Computed values

1. W3Cr [Fm-3m]: r²SCAN reflectance (450 nm) 59 %, reflectance (550 nm) 56 %, reflectance (633 nm) 54 %, reflectance (650 nm) 54 %
2. La3Pt4Zn2 [C2/m]: r²SCAN mean Bader basin volume (La) 20.9 Å³, mean Bader basin volume (Pt) 26.4 Å³, mean Bader basin volume (Zn) 15.2 Å³
3. InNa₃O₆Y₂ [#12]: r²SCAN hole mass (at 9° from the normal to the bc plane) 3.5 m_e, hole mass (along b) 4.3 m_e, hole mass (at 9° from c) 6.8 m_e
4. Ir₉Si₂Sn₃Y₃ [#189]: r²SCAN electrons per atom (filled shells, Y 4d) 2.1, band centre from the Fermi level (filled shells, Y 4d) -3.06 eV, electrons per atom (filled shells, Ir 5d) 8.1, band centre from the Fermi level (filled shells, Ir 5d) -2.88 eV, electrons per atom (filled shells, Sn 5s) 1.3, band centre from the Fermi level (filled shells, Sn 5s) -8.69 eV